Computed values

monoclinic Co1 Ge1 Ni1 Si1 [P2_1], (100) slab, thickness t = 13.7 Å
functional: DFT (r2SCAN)
electronic density of states near the Fermi level (within about 0.2 eV): 0.432 states/eV per atom

trigonal ordered Ga0.5In0.5Sb [P3m1]
functional: DFT (PBE)
remark: doubtful
electronic density of states near the Fermi level (within about 0.2 eV): 0.019 states/eV per atom

tetragonal diplatinum silicide (Pt2Si) [I4/mmm], (100) slab, thickness t = 9.8 Å
functional: WC
electronic density of states near the Fermi level (within about 0.2 eV): 0.415 states/eV per atom

monoclinic ordered TiGe0.5Si1.5 [C2], (100) slab, thickness t = 8.4 Å
functional: BLYP
electronic density of states near the Fermi level (within about 0.2 eV): 0.485 states/eV per atom

rhombohedral ordered Ba0.2Sr0.8 [R-3m], (0001) slab, thickness t = 17.2 Å
functional: rev-vdW-DF2
electronic density of states near the Fermi level (within about 0.2 eV): 1.542 states/eV per atom

rhombohedral Ca1 Ge1 Si1 [R3m], (11-20) slab, thickness t = 11.7 Å
functional: DFT (LDA)
electronic density of states near the Fermi level (within about 0.2 eV): 0.277 states/eV per atom

trigonal La1 Y1 [P3m1], (11-20) slab, thickness t = 7.4 Å
functional: DFT (PBE)
electronic density of states near the Fermi level (within about 0.2 eV): 1.865 states/eV per atom

tetragonal nickel disilicide (NiSi2) [I4/mcm], (100) slab, thickness t = 5.5 Å
functional: DFT (r2SCAN)
electronic density of states near the Fermi level (within about 0.2 eV): 0.278 states/eV per atom

rock-salt TiC [Fm-3m], (110) surface, 9.1 Å film
functional: DFT (PBEsol)
electronic density of states near the Fermi level (within about 0.2 eV): 0.393 states/eV per atom

TiW2 [P-3m1], (11-20) surface, 6.7 Å film
functional: DFT (PBEsol)
electronic density of states near the Fermi level (within about 0.2 eV): 1.146 states/eV per atom

MnFeNi [I4mm], (110) surface, 6.9 Å film
functional: DFT (PBEsol)
electronic density of states near the Fermi level (within about 0.2 eV): 1.296 states/eV per atom
DOS spin polarization near EF: -18.10 %
max. atomic spin moment ms: 3.550 μB

Fe2As [P4/nmm], (100) surface, 8.9 Å film
functional: DFT (PBE)
electronic density of states near the Fermi level (within about 0.2 eV): 0.909 states/eV per atom
DOS spin polarization near EF: -28.23 %
max. atomic spin moment ms: 2.527 μB